DFT results

formula; space group; system; observed; method; remark; result
Nb-Cr compound Nb3Cr; Fm-3m; neutral Cr vacancy, 32-atom cell; -; LAK; -; D(E) averaged from about 0.4 eV below to about 0.4 eV above EF 1.173 states/eV per atom
Sc6Sn2O (scandium tin oxide); Fm-3m; neutral Sn vacancy, 36-atom cell; -; LDA; -; D(E) averaged from about 0.4 eV below to about 0.4 eV above EF 1.147 states/eV per atom
full-Heusler Co2MnGa; -; -; ordered moment = 3 μB (L21, for Mn); HSEsol; -; "D(E) averaged from about 0.4 eV below to about 0.4 eV above EF 0.590 states/eV per atom; spin polarization P close to the Fermi level -49.56 %; largest on-site spin moment 3.571 μB"
Nb3Ru5B2; P4/mbm; neutral O interstitial, 40-atom cell; -; HISS; -; D(E) averaged from about 0.4 eV below to about 0.4 eV above EF 0.146 states/eV per atom
Hf5MoSi4; P4/m; neutral Mo interstitial, 30-atom cell; -; GGA-PBEsol; -; D(E) averaged from about 0.4 eV below to about 0.4 eV above EF 0.479 states/eV per atom
YZr2Ga9; P4/mmm; Nb substituting for Zr, 1 in 4; -; LDA; -; D(E) averaged from about 0.4 eV below to about 0.4 eV above EF 0.407 states/eV per atom
Y-Ag-Cu-Ga compound Y2AgCu4Ga3; C222; -; -; GGA-PBEsol; -; D(E) averaged from about 0.4 eV below to about 0.4 eV above EF 0.545 states/eV per atom
Hf2ZrTaFe8; P3m1; Y substituting for Hf (next to 12 Fe, 3 Hf and 1 Ta), 16.7% Y; -; GGA-PBEsol; -; "D(E) averaged from about 0.4 eV below to about 0.4 eV above EF 1.085 states/eV per atom; spin polarization P close to the Fermi level -10.78 %; total spin magnetic moment of the cell 31.79 μB; largest on-site spin moment 1.624 μB"
Nb-Mn-Ir compound Nb3Mn8Ir; P3m1; neutral Nb vacancy (next to 1 Ir, 12 Mn and 3 Nb), 36-atom cell; -; r²SCAN; -; D(E) averaged from about 0.4 eV below to about 0.4 eV above EF 1.142 states/eV per atom
ZrMo2Se6 (zirconium molybdenum selenide); P-31c; -; -; r²SCAN+rVV10; -; D(E) averaged from about 0.4 eV below to about 0.4 eV above EF 0.500 states/eV per atom
Ta-Mo compound Ta2Mo; P4/nmm; -; -; GGA-PBEsol; -; D(E) averaged from about 0.4 eV below to about 0.4 eV above EF 0.915 states/eV per atom
ordered Sn0.6Ge0.1Si0.3; R3m; neutral Sn on the Si site (next to 1 Ge and 3 Si), 30-atom cell; -; r²SCAN; doubtful; D(E) averaged from about 0.4 eV below to about 0.4 eV above EF 0.110 states/eV per atom
ordered TiTaGe1.5Si2.5; C2; neutral Si vacancy (next to 1 Ge, 4 Si, 3 Ta and 2 Ti), 24-atom cell; -; r²SCAN; -; D(E) averaged from about 0.4 eV below to about 0.4 eV above EF 0.384 states/eV per atom
TiRu6Si5 (titanium ruthenium silicide); Cmmm; -; -; GGA-PBEsol; -; "D(E) averaged from about 0.4 eV below to about 0.4 eV above EF 0.206 states/eV per atom; Hill shear modulus 115.8 GPa; isotropic Young's modulus in the Voigt–Reuss–Hill (VRH) scheme 304.2 GPa; Hill-averaged Poisson ratio 0.314; vL (polycrystal) 6.978 km/s; transverse sound velocity vt of the polycrystalline aggregate 3.637 km/s"
Zr4N3; C2/m; neutral H interstitial, 42-atom cell; -; r²SCAN+SOC; -; D(E) averaged from about 0.4 eV below to about 0.4 eV above EF 0.359 states/eV per atom
Ta-W-Co compound TaWCo3; Cc; -; -; HSE; -; D(E) averaged from about 0.4 eV below to about 0.4 eV above EF 0.504 states/eV per atom